Computed values

Ga dangling bond back-bonded to three N atoms near the interface of SiO₂ on the polar faces of GaN, 0.7 Å into the GaN from interface 1, the Ga face, (0001), of GaN against SiO2, total charge 0, reaction: among the atoms of Ga-H + H′2, a step that breaks Ga-O, Ga-H and H-H and forms Ga-H and H-H; r2SCAN+rVV10 (remark: one path at one site in one model; a more direct path may be much lower; not checked against measurements); TS energy vs. isolated neutral passivated site + H₂(g) 0.73 eV